Calculated properties

Formula, Case, Functional, Remark, "Enthalpy minus the summed enthalpies of the isolated reactants, all at 298 K [kJ/mol]"
complex formed between HF and Si(OCH3)(OSiH3)3 in the gas phase before they react to yield Si(OH)(OSiH3)3 and CH3F, singlet; second reactant: a molecular model of a methoxy group; surface modeled: silica, PBE0-D3(BJ)//ωB97X-D3(BJ), not checked against measurements, -34.9